Simulation summary

Formula, Symmetry, Method, Remark, Mixing enthalpy with respect to Imm2 In₂Sb₂Se₃Te₃ and Imm2 In₂Sc₂Se₃Te₃ [meV atom⁻¹]
ScIn₂SbSe₃Te₃, "Imm2, No. 44", GGA-PBEsol, doubtful: the cell and its end members may not have kept one structure, 19.41